GeHf5N8 (Pm) | PBEsol | formation energy -1.37 eV/atom